Task: estimate the r²SCAN result for Y3Ir2AuIn3 (space group P-62m).
Answer: mean atoms-in-molecules (AIM) charge on Y 1.71 e, mean atoms-in-molecules (AIM) charge on Ir -1.94 e, mean atoms-in-molecules (AIM) charge on Au -1.42 e and mean atoms-in-molecules (AIM) charge on In 0.06 e

Task: estimate the r2SCAN+rVV10 result for Pt₂Sb₃Sr₃ (space group Cmcm).
Answer: average volume of strontium atoms by Bader partitioning 19.5 Å³, average volume of platinum atoms by Bader partitioning 28.9 Å³ and average volume of antimony atoms by Bader partitioning 31.7 Å³